Computed values

- Cu₆GaSn [#25], +1.6% biaxial strain parallel to (001): r²SCAN (remark: doubtful: the k-mesh, or the interpolation on it, may be too coarse) density of states within about 0.2 eV of the Fermi level 0.288 states/eV per atom
- Sn4SSe2Te [Pmm2], +1% biaxial strain in the (001) plane: PBEsol longest distance from Sn to its first shell of neighbours 3.200 Å, strain normal to the (001) plane -0.744 %
- Rb₂BiCuCl₆ [#225]: r²SCAN calculated band gap 1.17 eV
- Cs₆ZnSnSe₆ [#8]: PBEsol (remark: doubtful) hole mass (harmonic mean over directions) 5.138 m_e
- CaMgTe₂ [#156], (0001)-plane biaxial strain: +3.6%, cell clamped out of plane: GW (G₀W₀@PBE) calculated smallest direct gap 3.213 eV
- ordered Ge₀.₂Si₀.₈C [#160], in the unit cell of SnSi₄C₅: GFN1-xTB (tight binding) calculated band gap 2.28 eV
- InAl₃PAs₃ [#160]: PBE hole mass (harmonic mean over directions) 0.268 m_e
- Cd₂YNbO₆ [#9], in the unit cell of Mg₂YNbO₆: PBE mean electron effective mass 0.83 m_e
- TiVO₄ [#119], +1% biaxial strain parallel to (110): PBEsol density of states within about 0.2 eV of the Fermi level 0.525 states/eV per atom, spin polarisation near the Fermi level 90.29 %, largest spin moment on one atom 0.741 μB, energy relative to the unstrained cell 1.379 meV/atom, mean in-plane stress, positive in tension 2.016 GPa
- TaVSe₅ [#107], at 2 GPa: PBEsol density of states within about 0.2 eV of the Fermi level 0.638 states/eV per atom
- RbK₂NiF₆ [#87]: r²SCAN largest spin moment on one atom 0.910 μB
- In5N2As3 [R3m], +0.8% uniaxial strain along [0001]: PBEsol density of states within about 0.2 eV of the Fermi level 0.157 states/eV per atom, energy relative to the unstrained cell 0.545 meV/atom, uniaxial stress, positive in tension 0.862 GPa
- ordered InSe₀.₅S₀.₅ [#164]: PBE+D3(BJ) (remark: without LO-TO splitting) highest zone-center phonon frequency 273 cm-1
- ordered CdTe₀.₂₅Se₀.₇₅ [#215]: PET-OMAD-S (machine-learned potential) shear modulus (Hill average) 14.14 GPa, Young's modulus (Hill average) 38.58 GPa, elastic constant C11 58.34 GPa, elastic constant C12 42.05 GPa, elastic constant C44 20.45 GPa, Poisson's ratio (Hill average) 0.365
- DyFe₉Pb₂ [#127]: PBE formation energy 0.16 eV/atom
- PbSnS₂, freestanding sheet, -0.75% equibiaxial in-plane strain: GLLB-SC mean electron effective mass 0.21 m_e
- Au₅Pd₃Sn₈ [#164]: PBEsol density of states within about 0.4 eV of the Fermi level 0.376 states/eV per atom
- HfZrO4 [I-4m2], +3% shear strain between [110] and [001]: r²SCAN lowest optical phonon at the zone centre (negative if imaginary) 131.2 cm⁻¹, mean electronic relative permittivity 3.999, long-wavelength refractive index (mean over directions) 2.000
- Cs₂CdSe₂O₆ [#166], +1.5% biaxial strain parallel to (101̄0): PBE mean electron effective mass 0.63 m_e
- PbRu₃O₈ [#65], -0.5% biaxial strain parallel to (001): SevenNet-0 (machine-learned potential) volume 11.7 Å³/atom
- TaW₂Mo₃ [#6], uniaxial strain ε = +1.5% along [100]: PET-MAD-S 1.6 (machine-learned potential) volume 16.3 Å³/atom
- nitratine (NaNO₃) [#167], +0.75% biaxial strain parallel to (0001): PBEsol lattice constant a 5.151 Å, lattice constant c 16.31 Å, density 2.260 g/cm³, mean distance to the nearest neighbour 1.490 Å, shortest distance from O to its first shell of neighbours 1.261 Å, longest distance from O to its first shell of neighbours 1.261 Å; vs observed: unstrained NaNO3 (calcite type, R-3c): a = 5.07, c = 16.82 Å (298 K); unstrained NaNO3 (trigonal, R-3c): density 2.26 g/cm³ (single crystal)
- DyVSb3 [Pbcm]: PBE formation energy -0.50 eV/atom
- Mn₃Co₃S₈ [#166]: LDA density of states within about 0.4 eV of the Fermi level 0.699 states/eV per atom, spin polarisation near the Fermi level -0.01 %, largest spin moment on one atom 2.518 μB